{"compound": "Ni₃PtCa₂", "space_group": "R-3m", "system": "neutral C interstitial (Cᵢ), cell size N_atoms = 24", "method": "r2SCAN", "maximum displacement of a host atom from its unrelaxed position [angstrom]": 0.289}
{"compound": "Ca6Sn2O", "space_group": "P-3m1", "system": "neutral Sn-on-Ca antisite, 27-atom cell", "method": "PBEsol", "calculated E_LUMO − E_HOMO [eV]": 0.000}